{"compound": "wurtzite GaN", "space_group": "P63mc", "system": "Fe on Ga's site next to P on N's site, charge +1, spin 2, about C3v symmetry, nucleus: Ga with 3 N at 1.92 to 1.93 Å and 1 P at 2.26 Å, 3.71 Å from the atom with the most spin, mean of 3 alike", "method": "r2SCAN on HSE06 geometries", "remark": "may be spin-contaminated; the isotropic part lacks core polarization; in a test radical the isotropic part was over 25% off the all-electron value", "Fermi contact term for ⁶⁹Ga [MHz]": 7.70, "axial hyperfine coupling constant b of ⁶⁹Ga (with A∥ = a + 2b) [MHz]": 1.85}